DFT results

At the HSE06 on r²SCAN geometries level, a Ga atom (bonded to 4 O at 1.80 to 1.88 Å) in amorphous InGaZnO4 (cooled at 3 K/ps) (defect-free, quenched sample 5) (remark: such values missed their lab check; a learned potential made the glass; the sign means little, as η is near 1) shows a quadrupole coupling C_Q of ⁷¹Ga of -11.1 MHz.